compound & space group & theory & result \\
\hline
SrEuMgNbO6 & Cm & r2SCAN & density 6.06 g/cm3; decomposition energy ΔE_d (compound minus competing phases) 40 meV per atom; cohesive energy 6.04 eV atom⁻¹ \\
LaFe2AsN & Cmcm & r2SCAN & volume per atom 15.5 A^3/atom \\